Calculated properties

Calculations on FeMn₃O₄ (P222) with r²SCAN+U (remark: the magnetic order is undecided) yield a highest magnetic moment on any atom of 4.00 Bohr magnetons and a magnetisation μ0M of 0.11 T.
With r2SCAN meta-GGA, we obtain for CoLi₂Si₃ (P6̄m2) a volume per atom of 13.6 Å³ per atom.
With r²SCAN+U, we obtain for F₁₁Mn₄ (P1) a highest magnetic moment on any atom of 4.00 Bohr magnetons, a magnetisation μ0M of 0.92 T and a lowest energy among non-FM spin configurations, referenced to FM of 6.6 meV per magnetic atom.
Calculations on CuF₆Li₂Tl (R3̄) with r2SCAN meta-GGA yield an E_f of -2.36 eV atom⁻¹.
Calculations on Co₄Hf₂SnTi (I4/mmm) with r2SCAN meta-GGA yield a volume per atom of 15.0 Å³ per atom.
With r2SCAN meta-GGA, we obtain for AgCs₃Sn₄ (Imm2) a mass density of 4.53 g cm⁻³, an energy above the convex hull of competing phases of 29 meV per atom and an atomisation energy per atom of 2.57 eV atom⁻¹.
With r²SCAN+U, we obtain for NaO₆W₂ (Cmcm) a mass density of 7.19 g cm⁻³, an energy above the convex hull of competing phases of 96 meV per atom and a DOS at EF of 0.10 per eV per atom.
With r2SCAN meta-GGA, we obtain for MnO₂ (P4₂/m) an E_f of -1.97 eV atom⁻¹. In the lab, MnO2 (pyrolusite, P42/mnm) shows a formation enthalpy of -520.03 kJ/mol (298 K).
With HSE06 hybrid DFT, we obtain for Cs₂Cu₂Se₄Sn (C222) a calculated band gap of 1.38 eV.
With r2SCAN meta-GGA, we obtain for ClF₃MoNa (Cc) a mass density of 3.84 g cm⁻³, an energy above the convex hull of competing phases of 135 meV per atom and an atomisation energy per atom of 4.11 eV atom⁻¹.
With r2SCAN meta-GGA, we obtain for CdNa₂Se₂ (P3m1) a net magnetic moment μ of 0.00 μB per atom.
Calculations on AgI₆LiPd (R3̄) with HSE06 hybrid DFT yield a calculated band gap of 0.89 eV.